Calculated properties

The 121Sb Mössbauer parameters of KBi₂SbO₆ (R3) was studied in r2SCAN, where its isomer shift against InSb (Sb) equals 7.37 mm/s, its quadrupole coupling (Sb) equals -0.75 mm/s, its field gradient Vzz (Sb) equals 1.70 ×10²¹ V/m² and its field gradient's asymmetry (Sb) equals 0.00.